Computed values

ωB97M-V/SMD//B3LYP-D4 gives the aqueous species Si(OH)$_{3}$–CH$_{2}$F (before the bond indicated by the dash is attacked) a Wiberg bond index of the Si–C bond to the leaving group of 0.74, an IAO-derived charge of the silicon center of 1.86 e, an IAO charge q(C) of the leaving atom of -0.39 e, a HOMO level of -10.882 eV and a LUMO energy level (E$_{LUMO}$, potentially a diffuse state) of 0.704 eV.
ωB97M-V/SMD//B3LYP-D4 gives the first transition state in the aqueous oxidation of the Si-C bond of Si(OH)2F-CH3 (a cluster model of a low-k organosilicate) by peracetic acid (3 further explicit waters, etchant at 1 mol/L, multistep oxidation; at this point: Si-O forms and H transfer) a Wiberg bond index of the Si–C bond to the leaving group of 0.79, an IAO-derived charge of the silicon center of 1.84 e, an IAO charge q(C) of the leaving atom of -0.94 e and a Wiberg bond index (WBI) for the incipient Si–O bond of 0.27.